First-principles data

According to r2SCAN, EuGdAl3O7 (space group P21) has an electron density of states mass of 0.44 m_e, an effective density of conduction states at 300 K of 7.3e+18 per cm³, a distance to the next conduction band of its spin of 0.13 eV, a distance to the conduction bottom of the other spin of 0.07 eV, a hole density of states mass of 44 m_e and an effective density of valence states at 300 K of 7.4e+21 per cm³.

At the r2SCAN+rVV10 level, C5H18B9N (space group P-1, no. 2) shows an electron density of states mass of 6.6 m_e, an effective density of conduction states at 300 K of 4.2e+20 per cm³, a distance to the next conduction band of 0.00 eV, a hole mass of 9.2 m_e, a hole density of states mass of 8.4 m_e and an effective density of valence states at 300 K of 6.1e+20 per cm³.

At the r2SCAN+rVV10 level, C21H14BrNO (space group P-1) shows an electron density of states mass of 6.7 m_e, an effective density of conduction states at 300 K of 4.3e+20 per cm³, a distance to the next conduction band of 0.18 eV, a hole mass of 24 m_e, a hole density of states mass of 12 m_e and an effective density of valence states at 300 K of 1.1e+21 per cm³.

According to r2SCAN, HfBa6O8 (space group Fm-3m, no. 225) has an electron density of states mass of 0.62 m_e, an effective density of conduction states at 300 K of 1.2e+19 per cm³, a distance to the next conduction band of 0.27 eV, a hole mass of 1.8 m_e, a hole density of states mass of 4.4 m_e and an effective density of valence states at 300 K of 2.3e+20 per cm³.

According to r2SCAN+rVV10, NpSrK2S4 (space group P2/m, no. 10) has an electron density of states mass of 8.5 m_e, an effective density of conduction states at 300 K of 6.2e+20 per cm³, a distance to the next conduction band of its spin of 0.00 eV, a distance to the conduction bottom of the other spin of 0.94 eV, a hole mass of 2.3 m_e and a hole density of states mass of 2.5 m_e.

According to r2SCAN, Np2PaNa3N6 (space group C2/m, no. 12) has an electron density of states mass of 8.7 m_e, an effective density of conduction states at 300 K of 6.5e+20 per cm³, a distance to the next conduction band of its spin of 0.00 eV, a distance to the conduction bottom of the other spin of 0.49 eV, a hole mass of 5.7 m_e and a hole density of states mass of 5.0 m_e.

According to r2SCAN+rVV10, PuAgBaTe3 (space group Cmcm, no. 63) has an electron density of states mass of 6.6 m_e, an effective density of conduction states at 300 K of 4.3e+20 per cm³, a distance to the next conduction band of its spin of 0.00 eV, a distance to the conduction bottom of the other spin of 0.80 eV, a hole mass of 0.63 m_e and a hole density of states mass of 0.40 m_e.

According to r2SCAN+rVV10, C14H10BrNS (space group P-1, no. 2) has an electron density of states mass of 4.0 m_e, an effective density of conduction states at 300 K of 2e+20 per cm³, a distance to the next conduction band of 0.07 eV, a hole mass of 2.8 m_e, a hole density of states mass of 3.2 m_e and an effective density of valence states at 300 K of 1.5e+20 per cm³.